DFT results

Formula  System  Method  Remark  Result
reaction MoO2(acac)2* → MoO(acac)2* + O* on Mo(110) precovered with 1.1 acac per nm²  1.75 nm² cell, acac: acetylacetonate  RPBE//rev-vdW-DF2  the program warned about an electronic state; the saddle has no imaginary mode on a rigid slab; the search may have missed a lower arrangement of the layer  transition-state energy relative to the adsorbed reactant 0.42 eV
the reaction HCHO* → CH2* + O* on Ir(111) precovered with 2.5 Me-amd per nm²  1.61 nm² cell, Me-amd: N,N'-dimethylacetamidinate  optB88-vdW//rev-vdW-DF2  the same calculation in rev-vdW-DF2 missed its lab check on clean surfaces' barriers  transition-state energy relative to the adsorbed reactant 1.07 eV; ETS − E(separately adsorbed products) 1.08 eV
reaction CH3OH* → CH3* + OH* on Ru(0001) precovered with 1.3 (Cp) per nm²  lateral cell area: 1.59 nm²  r2SCAN+rVV10//rev-vdW-DF2  the same calculation in rev-vdW-DF2 missed its lab check on clean surfaces' barriers; a structure isn't fully relaxed; a lower path, on which other bonds change too, may exist  transition-state energy relative to the adsorbed reactant 1.42 eV; ETS − E(separately adsorbed products) 2.51 eV; transition-state energy referenced to the vapour-phase reactant 0.59 eV
reaction Rh(hfac)(CO)2* → Rh(CO)2* + hfac* on Rh(111) precovered with 0.6 hfac per nm²  1.57 nm² cell, hfac: hexafluoroacetylacetonate  optB88-vdW//rev-vdW-DF2  the same calculation in rev-vdW-DF2 missed its lab check on clean surfaces' barriers; the saddle is mainly another motion than the bond's breaking  transition-state energy relative to the adsorbed reactant 0.87 eV; transition-state energy referenced to the vapour-phase reactant -2.47 eV; ΔETS relative to the clean surface (gas-phase reference for both) 0.05 eV
*Hf(NH3)I → *Hf(NH2)I + *H on the Hf/N-terminated HfN(100) facet  -  optB88-vdW//rev-vdW-DF2  the same calculation in rev-vdW-DF2 missed its lab check; the barrier may be too low, as DFT didn't follow the whole path  transition-state energy relative to the adsorbed reactant 0.40 eV
dissociation step *Ru(C2H4)Cl3 → *RuCl3 + *C2H4 on the (110) facet of RuAl terminated by both Al and Ru  -  RPBE//rev-vdW-DF2  the top lies below the separated reactants or products  transition-state energy relative to the adsorbed reactant 0.15 eV
elementary step SiH3CH3* → CH3* + SiH3* over the Si termination of hexagonal MoSi2(10-11)  -  RPBE//rev-vdW-DF2  the reactant is unbound in this method, so this means little  transition-state energy relative to the adsorbed reactant 1.93 eV